First-principles data

MgIrSn3 (space group C2/m) / DFT-r2SCAN / N(EF) including spin-orbit coupling: 0.31 per eV per atom
Ca2Pt5Be4 (space group Fmmm) / DFT-r2SCAN / N(EF) including spin-orbit coupling: 0.25 per eV per atom / E_coh (SOC): 4.95 eV atom⁻¹
SbH3C2O4F6 (space group Cc) / r²SCAN+rVV10 / electric field gradient Vzz at Sb: -5.43 ×10²¹ V/m² / EFG asymmetry (Sb): 0.96 / Sb NQCC (absolute value): 71.3 MHz / highest-frequency Sb NQR line: 19.0 MHz
ordered CeAs0.25P0.75 (space group Pmmm) / r²SCAN+rVV10 / magnetization M: 0.45 Bohr magnetons per atom
Sr3CaSn4O12 (space group Pm) / DFT-r2SCAN / modulus of elasticity in shear: 85.9 GPa / E-modulus: 219 GPa / Poisson's ratio: 0.28 / volumetric mass density: 6.17 g/cc / bulk modulus: 163 GPa / AU: 0.03
C20H14N4O4 (space group P-1) / r²SCAN+rVV10 shifted to the HSE06 gap / index of refraction at 589 nm along a principal axis tilted 25° from a: 1.60 / n(589 nm) at 50° from c: 1.98 / real part of the refractive index at 589 nm with the electric field 40° off the b axis: 3.47
Ba2MgIn2Bi4 (space group C2/m) / r²SCAN+rVV10 / N_5d(EF) of Ba in states/(eV·Ba atom): 0.18 / N_5s(EF) of In in states/(eV·In atom): 0.14 / N_5p(EF) of In in states/(eV·In atom): 0.20 / N_6s(EF) of Bi in states/(eV·Bi atom): 0.022 / N_6p(EF) of Bi in states/(eV·Bi atom): 0.20
YScW2N6 (space group C2/c) / DFT-r2SCAN / electron effective mass m*: 1.30 mₑ
Mg3Cu5 (space group Cmmm) / DFT-r2SCAN / absorptive part of the interband relative permittivity at 0.5 eV: 66 / absorptive part of the interband relative permittivity at 0.75 eV: 21 / absorptive part of the interband relative permittivity at 1 eV: 8.2 / absorptive part of the interband relative permittivity at 1.25 eV: 4.6 / absorptive part of the interband relative permittivity at 1.5 eV: 4.2 / absorptive part of the interband relative permittivity at 2 eV: 8.2
HfTi2Rh (space group P4/mmm) / DFT-r2SCAN / absorptive part of the interband relative permittivity at 0.5 eV: 79 / absorptive part of the interband relative permittivity at 0.75 eV: 58 / absorptive part of the interband relative permittivity at 1 eV: 39 / absorptive part of the interband relative permittivity at 1.25 eV: 36 / absorptive part of the interband relative permittivity at 1.5 eV: 32 / absorptive part of the interband relative permittivity at 2 eV: 22
SrAuAl4Ge2 (space group R-3m) / DFT-r2SCAN / average interband contribution to Im(ε) in the 800–2500 nm range: 12
C13H20ClN3O2 (space group P-1) / r²SCAN+rVV10 / electron effective mass m*: 9.80 mₑ